cubic trisodium antimonide, Mössbauer signal from 121Sb nuclei by r²SCAN+rVV10 -> Sb IS vs. InSb 1.20 mm/s, e²qQ for Sb 0.00 mm/s
orthorhombic TiBiSb (Ima2, no. 46), Mössbauer signal from 121Sb nuclei by r2SCAN -> Sb IS vs. InSb -0.51 mm/s, e²qQ for Sb 7.50 mm/s, electric field gradient Vzz at Sb -17.1 ×10²¹ V/m², antimony electric field gradient (EFG) asymmetry parameter 0.54
trigonal CaMg₂Sb₂ (P-3m1, no. 164), Mössbauer signal from 121Sb nuclei by r²SCAN+rVV10 -> Sb IS vs. InSb 1.61 mm/s, e²qQ for Sb -0.48 mm/s, electric field gradient Vzz at Sb 1.09 ×10²¹ V/m², antimony electric field gradient (EFG) asymmetry parameter 0.00
orthorhombic CsNpSbO₆ (Imma, no. 74), Mössbauer signal from 121Sb nuclei by r2SCAN -> Sb IS vs. InSb 8.33 mm/s, e²qQ for Sb 2.51 mm/s, electric field gradient Vzz at Sb -5.72 ×10²¹ V/m², antimony electric field gradient (EFG) asymmetry parameter 0.07
cubic holmium monoantimonide (Fm-3m, no. 225), Mössbauer signal from 121Sb nuclei by r²SCAN+rVV10 -> Sb IS vs. InSb 1.50 mm/s, e²qQ for Sb 0.00 mm/s
monoclinic Ce₂SbS₅Br (P2₁/c, no. 14), Mössbauer signal from 121Sb nuclei by r2SCAN -> Sb IS vs. InSb -3.84 mm/s, e²qQ for Sb 11.35 mm/s, electric field gradient Vzz at Sb -25.9 ×10²¹ V/m², antimony electric field gradient (EFG) asymmetry parameter 0.31
cubic lithium zinc antimonide, Mössbauer signal from 121Sb nuclei by r2SCAN -> Sb IS vs. InSb 1.51 mm/s, e²qQ for Sb 0.00 mm/s
hexagonal Pd₆BeSb₂ (P-62m, no. 189), Mössbauer signal from 121Sb nuclei by r2SCAN -> Sb IS vs. InSb 1.23 mm/s, e²qQ for Sb -4.84 mm/s, electric field gradient Vzz at Sb 11.0 ×10²¹ V/m², antimony electric field gradient (EFG) asymmetry parameter 0.00
rhombohedral CaAg₄Sb₂ (R-3m, no. 166), Mössbauer signal from 121Sb nuclei by r2SCAN -> Sb IS vs. InSb 0.69 mm/s, e²qQ for Sb -1.56 mm/s, electric field gradient Vzz at Sb 3.55 ×10²¹ V/m², antimony electric field gradient (EFG) asymmetry parameter 0.00
NH4SbCl6 (C2/c), 121Sb Mössbauer spectrum by r²SCAN+rVV10 -> Sb IS vs. InSb 4.66 mm/s, e²qQ for Sb 0.72 mm/s, electric field gradient Vzz at Sb -1.65 ×10²¹ V/m², antimony electric field gradient (EFG) asymmetry parameter 0.18
orthorhombic Rh₂SiSb (Pmn2₁, no. 31), Mössbauer signal from 121Sb nuclei by r2SCAN -> Sb IS vs. InSb 1.42 mm/s, e²qQ for Sb 6.17 mm/s, electric field gradient Vzz at Sb -14.1 ×10²¹ V/m², antimony electric field gradient (EFG) asymmetry parameter 0.41
tetragonal YPt₇Sb₂ (I4/mmm, no. 139), Mössbauer signal from 121Sb nuclei by r2SCAN -> Sb IS vs. InSb 2.37 mm/s, e²qQ for Sb 0.52 mm/s, electric field gradient Vzz at Sb -1.19 ×10²¹ V/m², antimony electric field gradient (EFG) asymmetry parameter 0.00